PET-OMat-S (machine-learned potential) gives LaMnSi2 (001) in Cmcm (8.0 Å thick film) a surface energy per unit area of 1.28 J/m^2.
revTPSS predicts that the (11-20) surface of wurtzite InSb in P63mc (9.2 Å film) (remark: doubtful: it includes the strain energy of another functional's geometry) has a surface energy per unit area of 0.32 J/m^2.